Computed values

ωB97M-V//ωB97X-D3(BJ) run on reaction CpNi(NO)(g) + HCl(g) → NiCl(NO)(g) + C5H6(g) (remark: spin-contaminated) finished: Eckart tunneling coefficient of the highest-lying transition state at 100 °C = 1, Eckart tunneling coefficient of the highest-lying transition state at 200 °C = 1, Eckart tunneling coefficient of the highest-lying transition state at 300 °C = 1, Eckart tunneling coefficient of the highest-lying transition state at 400 °C = 1
G0W0@ωB97X-D3(BJ)//ωB97X-D3(BJ) run on gaseous Y(EtCp), name: (ethylcyclopentadienyl)yttrium (remark: not checked against measurements; a ground state's spin is unsure) finished: vertical ionization energy from occupied level 7 (counted from the HOMO, degenerate levels as one) = 13.4 eV, vertical ionization energy from occupied level 8 (counted from the HOMO, degenerate levels as one) = 13.7 eV, vertical ionization energy from occupied level 9 (counted from the HOMO, degenerate levels as one) = 13.8 eV, vertical ionization energy from occupied level 10 (counted from the HOMO, degenerate levels as one) = 14.7 eV, vertical ionization energy from occupied level 11 (counted from the HOMO, degenerate levels as one) = 15.5 eV, vertical ionization energy from occupied level 12 (counted from the HOMO, degenerate levels as one) = 16.9 eV
r2SCAN run on defect complex of an indium vacancy and an added hydrogen atom near the a-HfO2/a-In2O3 heterointerface, 0.8 Å into the amorphous In2O3 from interface 1 (remark: one site in one model; a metastable level in HSE06; the glass itself may hold the carrier; involves a charge at which the stack's own anions bond to each other; the same calculation in HSE06 missed its lab check) finished: ε(+2/+1) − E_VBM, a-In2O3 = 0.51 eV
r2SCAN with a full core hole run on a-InGaO (In:Ga = 3:1), O atom (of a hydroxyl; neighbours Ga at 2.11 Å (which has 6 O), In at 2.27 Å (6 O), In at 2.57 Å (6 O); H at 0.974 Å; 0.97 Å from the defect) at interstitial H (charge +1; as a hydroxyl; nearest metals Ga at 2.4 Å, In at 2.6 Å, In at 2.7 Å, In at 2.8 Å and In at 3.1 Å), 1 eV broadening, energy scale calibrated to ZnO's measured peak (remark: such values missed their lab check; a learned potential made the glass) finished: photon energy at which the O K-edge absorption cross section first reaches 0.25 Mb = 533.49 eV, E_centroid (O K-edge XAS, 528–548 eV) = 539.37 eV, O K-edge XAS peak position (1st of 3 peaks) = 536.5 eV, position of the 2nd of 3 oxygen K-edge absorption peaks = 541.0 eV, O K-edge absorption peak energy (3rd of 3 peaks) = 544.9 eV
PBEsol + non-self-consistent spin-orbit coupling on rescaled r2SCAN geometries run on RuSi (No. 221), unsupported 1.86-nm-thick nanosheet with (110) faces, made, 9 atomic layers, 300 K, current along [001] (remark: not checked against measurements) finished: ballistic electrical conductance per unit transverse length = 15.5 G₀/nm, ballistic conductance per unit cross-sectional area = 0.649 ×10¹⁵ S/m², ballistic conductance per unit area normalised by its bulk value = 1.48, conductivity relative to bulk at the same constant relaxation time = 1.02
r2SCAN run on amorphous In-Ga oxide (In:Ga = 2:1), O atom (bonded to 1 In and 2 Ga; 2.61 Å from the defect) at interstitial H (charge -1; as a hydroxyl; nearest metals Ga at 2.3 Å, Ga at 2.4 Å, In at 2.6 Å, In at 2.8 Å and Ga at 3.0 Å) (remark: not checked against measurements; a learned potential made the glass; it may ionize in a larger cell; metals trap two of the electrons, and in HSE06 such forms are almost never as stable as charge +1; includes a lasting rearrangement of the glass; without the cell's charged background, about 0.2 eV higher per unit of positive charge; with the core hole its sign may differ) finished: initial-state O 1s core-level shift (CLS) from the mean O binding energy in the defect-free film = -0.24 eV, O 1s BE shift (initial state only, same atom, defective minus pristine) = -0.21 eV
harmonic transition-state theory on r2SCAN+rVV10//rev-vdW-DF2 run on reaction ZrHCpCl2* → ZrCpCl2* + H* on Al-terminated D023-ZrAl3(110) (remark: the same calculation in rev-vdW-DF2 missed its lab check on barriers) finished: log10 of the forward rate constant in s⁻¹ at 200 °C = 8.7, log10 of the forward rate constant in s⁻¹ at 300 °C = 9.5, log10 of the forward rate constant in s⁻¹ at 400 °C = 10.1, lg(k_rev/s⁻¹) at 300 °C, site-normalised, unit coverages = 10.6
ωB97M-V/SMD//B3LYP-D4 run on Si-Ge bond breaking by NH2O⁻(aq) in SiGe modeled as a SiH2(OH)-GeH3 cluster, 3 further explicit waters, etchant at 1 mol/L, associative path (remark: this method missed its lab check; ωB97M-V's barriers for Ge and SiGe are far above those from measured etch rates) finished: electronic part (gas phase) of the Gibbs activation barrier at 25 °C = 26.3 kJ/mol, continuum solvation contribution to ΔG‡ at 25 °C = 0.7 kJ/mol, zero-point component ΔE_ZPE of the Gibbs activation energy at 25 °C = -3.0 kJ/mol, thermal enthalpy term ΔH‡_therm of the Gibbs energy of activation at 25 °C = -2.8 kJ/mol, activation entropy term −TΔS‡ at 25 °C = 9.3 kJ/mol
DD-r2SCAN + one-dimensional multiphonon theory with HSE06 coupling run on InGaZnO4 (No. 10), Li dopant on a Zn site paired with a N dopant on an O site, with its cations ordered, on the O site with 2 Ga + 2 Zn neighbours at a mean 2.03 Å, net spin 2 μB at charge +2 and 1 μB at charge +1, in a metastable form at charge +1 (remark: one charge is never the lowest (negative U); one vibration describes it poorly; near or past the s-wave limit, so it only shows fast capture; depends on where the coupling is taken; such values missed their lab check badly, and real capture can be far faster) finished: direct MPE electron capture cross section at room temperature (initial charge +2) = 1.4e-13 cm²
rev-vdW-DF2 run on 4-layer GaSe slab stacked AbbA BccB AbbA BaaB from bottom to top, sites lettered from the bottom, anions in capitals (remark: not checked against measurements) finished: valence-band maximum (VBM) vs. vacuum above the slab = -5.424 eV, conduction band edge with respect to the vacuum level above the slab = -4.397 eV
rev-vdW-DF2 run on clean (101) facet of anatase-phase TiO2, ordered monolayer of the thiol C7H8S (R-SH → RS* + H*, R = benzyl, H* on a surface anion), 5.17 molecules per nm², 2 per cell (remark: not checked against measurements; protons moved, so the layer isn't quite the equation's product) finished: per-molecule reaction energy ΔE_r (from the uncoated surface and gaseous reactant, ΔE_r < 0 favorable) = -0.93 eV, ΔE_rxn per unit area (vs uncoated surface + gas, negative if exothermic) = -4.8 eV/nm²
r2SCAN run on alpha-Al2O3, Pt dopant on an Al site (remark: the spin is unsure) finished: unpaired-electron count n_unp at a net charge of -5 = 0.0
PBEsol on HSE06 geometries run on 4H-SiC (No. 186), F dopant on a C site paired with a Sc dopant on a Si site, 4H polytype, charge +1, spin 1/2, on the hexagonal site of C and the quasi-cubic site of Si, about Cs symmetry, nucleus: Si with 4 C at 1.87 to 1.90 Å, 2.92 Å from the atom with the most spin, mean of 2 alike finished: spin density integrated over the atom's Voronoi cell = 0.019 electrons
PBE0-D3(BJ)/SMD//B3LYP-D4 run on scission of the Hf–O linkage in Hf(OH)3–OAl(OH)2(H2O) (cluster representing doped or mixed HfO2) by the OH⁻ anion in water, 3 further explicit waters, etchant at 1 mol/L, hydrolysis (remark: this method missed its lab check; includes the metal's uptake of water; the metal may hold too few waters; forms with a further bridge, which can be much lower, were left out) finished: relative Gibbs free energy of the Hf–O cleavage TS at 25 °C (separated reactants = 0) = -45.5 kJ/mol
r2SCAN run on amorphous In-Ga-Zn oxide (In:Ga:Zn = 5:1:6), O atom (bonded to 1 In and 3 Zn; 2.97 Å from the defect) at an O vacancy holding one H (charge +1; as H on metal; the missing O was bonded to 2 In and 2 Zn; nearest metals In at 1.8 Å, In at 2.1 Å, Zn at 2.4 Å, Zn at 2.7 Å and Zn at 2.9 Å) (remark: not checked against measurements; a learned potential made the glass; includes a lasting rearrangement of the glass; without the cell's charged background, about 0.2 eV higher per unit of positive charge; with the core hole its sign may differ) finished: initial-state O 1s core-level shift (CLS) from the mean O binding energy in the defect-free film = -0.14 eV, O 1s BE shift (initial state only, same atom, defective minus pristine) = 0.11 eV
B3LYP-D4/C-PCM run on aqueous cleavage of the Ge-Ge bond of GeH2-Ge on an edge of a ten-atom cage cut from germanium and capped with H, as on a (100) face (a cluster model of germanium) by HF2⁻, 3 further explicit waters, etchant at 1 mol/L, direct path with no adduct (remark: this method missed its lab check; rough, as its top isn't a saddle; ωB97M-V's barriers for Ge and SiGe are far above those from measured etch rates) finished: ΔG(lower → upper point) at T = 25 °C using the barrier-determining pair from ωB97M-V = 160.2 kJ/mol
PBEsol on rescaled r2SCAN geometries run on PtAl2 (No. 225), isolated [110] wire in vacuum, 0.46 nm in diameter,, 4 atoms per repeat, as Al3Pt (remark: not checked against measurements) finished: excess energy with respect to bulk at 0 K with metallic aluminum as the reference for surplus atoms = 1.501 eV atom⁻¹, surface energy per nominal area at 0 K (excess atoms referenced to Al metal) = 1.61 J m⁻²
DD-PBE0 on HSE06 geometries run on rutile SnO2, Cr dopant on a Sn site, charge 0, spin 1, about D2h symmetry, nucleus: O with 3 Sn at 2.05 to 2.07 Å, 3.8 Å from the atom with the most spin, mean of 4 alike finished: a_iso(¹⁷O) = -2.16 MHz, ¹⁷O anisotropic hfi parameter (A∥ − a)/2 = -0.35 MHz, oxygen-17 quadrupole coupling constant (QCC) = 6.54 MHz, spin density integrated over the atom's Voronoi cell = 0.004 electrons
binary-encounter-Bethe (BEB) theory on G0W0 levels//ωB97X-D3(BJ) run on gaseous InH3(AsH3), name: (arsine)trihydridoindium (remark: not checked against measurements) finished: total electron-impact ionization cross section at 12 eV = 0.848 Å², total electron-impact ionization cross section at 15 eV = 2.39 Å², total electron-impact ionization cross section at 20 eV = 5.15 Å², total electron-impact ionization cross section at 30 eV = 8.54 Å², total electron-impact ionization cross section at 50 eV = 10.9 Å², total electron-impact ionization cross section at 70 eV = 11.1 Å²
r2SCAN run on RhSi (P213), B20 structure, in shear on (001) along [100], other stresses relaxed finished: initial shear modulus = 103 GPa
spin-polarized r2SCAN+rVV10 on geometries relaxed without spin run on ferroelectric o-phase (Pca21) ZrO2 (001) layer between two grounded Ti-terminated TiN (111) contacts, 8 cation planes thick, rock-salt TiN strained to fit the film, abrupt single-domain model, polarization counted from cubic fluorite, with 1/2 O added and 1/2 H added for each outermost cation at its top interface, polarized toward the top interface (remark: the same calculation in HSE06 missed its lab check) finished: electron barrier height for polarization directed away from the interface = 0.84 eV, n-type SBH (polarization into the interface) = 0.68 eV, hole SBH at the interface on the tail side of the polarization vector = 3.61 eV, hole barrier Φ_h at the interface with positive bound polarization charge = 3.77 eV
HSE06 run on bixbyite In2O3 (No. 206), Ir dopant on an In site, charge +1, spin 1/2, on the In site with 6 O at a mean 2.18 Å, about Ci symmetry finished: total spin population on the In atoms = 0.02 electrons, total spin population on the Ir atoms = 0.74 electrons, total spin population on the O atoms = 0.24 electrons
rev-vdW-DF2 run on Si(100)-(2×1):H with one H bonded to each Si of every dimer, band of the symmetric Si-O stretch of O bonded to C and Si (the higher in wavenumber of 2 such; one mode per cell) at the reacting site after the step Si-H* + SiPh(OMe)3 → Si-SiPh(OMe)2* + MeOH, 1.2 nm² cell (remark: the product may have lower forms) finished: harmonic frequency = 723 1/cm
HSE06 on r2SCAN+rVV10 geometries run on polar orthorhombic (Pca21) ZrO2 with Al on 12.5% of the cation sites and compensating vacancies on 3.12% of the O sites, with the dopants filling adjacent cation planes in turn, normal to the polar phase's c axis, stress-free, Zr28Al4O62 cell, lowest unconstrained path found for polarization reversal in 32 formula units (remark: the polar phase is strongly distorted) finished: computed E_gap (at the transition state) = 5.39 eV